Calculated properties

| Crystal | Space group | Case | Method | Remark | Defect formation energy [eV] |
|---|---|---|---|---|---|
| Sr2Pd4Sn3As | P-4m2 | neutral Sn-on-Pd antisite (site 1 of 3), 30-atom cell, from the pure elements | r2SCAN+SOC | doubtful: it includes the strain energy of another functional's geometry | 1.0 |
| Ca2RuAgO6 | R3 | neutral Ca vacancy (site 2 of 2), 40-atom cell, from the pure elements | vdW-DF-cx | doubtful: it includes the strain energy of another functional's geometry | 8.0 |